Calculated properties

| Formula | Space group | Theory | Result |
|---|---|---|---|
| K₂InAsI₆ | R3, rhombohedral | HSE06 hybrid DFT | volume 43.8 Å³ per atom |
| YCuO₃ | Pm-3m, cubic | SevenNet-0 (machine-learned potential) | longitudinal speed of sound in a polycrystal 6.959 km/s; transverse speed of sound in a polycrystal 3.650 km/s; elastic Debye temperature 549.2 K |
| ordered In₀.₆₂₅Al₀.₃₇₅P₀.₅Sb₀.₅ | R3m, rhombohedral | HSE06 hybrid DFT | calculated smallest direct gap 0.188 eV |
| Zr₂HgAl | Amm2, orthorhombic | LAK | density of states within about 0.2 eV of the Fermi level 0.737 states/eV per atom; mean Fermi velocity 4.013 10⁵ m/s |